[r2SCAN meta-GGA] low-density a-InGaZnO4 (ρ = 5.53 g/cm³), O atom (bonded to 3 In and 1 Zn; 3.63 Å from the defect) at interstitial H (charge +1; as a hydroxyl; nearest metals Zn at 2.5 Å, In at 2.6 Å, In at 2.6 Å, In at 2.7 Å and Ga at 2.9 Å) (remark: not checked against measurements; a learned potential made the glass; without the cell's charged background, about 0.2 eV higher per unit of positive charge; with the core hole its sign may differ): O 1s binding energy shift in the initial-state approximation, relative to the O mean in the pristine film = 0.06 eV, O 1s BE shift (initial state only, same atom, defective minus pristine) = 0.02 eV